DFT results

ion-pair production in the gas phase (e + AlH₃(AsH₃) → AsH₃⁺ + AlH₃⁻ + e) | ωB97M-V//ωB97X-D3(BJ) (remark: not checked against measurements) | thermodynamic threshold (T = 0 K): 9.87 eV
the gas-phase ion-pair formation e⁻ + RhF(OH) → Rh(OH)⁺ + F⁻ + e⁻ | PBE0-D3(BJ)//ωB97X-D3(BJ) (remark: not checked against measurements; a ground state's spin is unsure) | thermodynamic threshold (T = 0 K): 9.41 eV
gas-phase DEA channel RhH(PF₃)₃ + e⁻ → RhH(PF₃)₂⁻ + PF₃ | ωB97M-V//ωB97X-D3(BJ) (remark: not checked against measurements) | thermodynamic threshold (T = 0 K): -0.04 eV
gas-phase dissociative ionization e⁻ + TiCl2(NEtMe) → TiCl(NEtMe)⁺ + Cl + 2 e⁻ | B2GP-PLYP-D3(BJ)//ωB97X-D3(BJ) (remark: not checked against measurements) | thermodynamic threshold (T = 0 K): 11.16 eV